{"compound": "amorphous InZnO_x (In/Zn = 1/3)", "system": "O atom (bonded to 3 In and 1 Zn; 3.12 Å from the defect) at an O vacancy (charge 0; the missing O was bonded to 2 In and 2 Zn; nearest metals In at 1.5 Å, In at 2.0 Å, Zn at 2.5 Å, Zn at 2.9 Å and Zn at 3.0 Å)", "method": "DFT (r2SCAN)", "remark": "such values missed their lab check; a learned potential made the glass; includes a lasting rearrangement of the glass", "quadrupole coupling C_Q of ¹⁷O [MHz]": 2.35, "field-gradient asymmetry η": 0.40}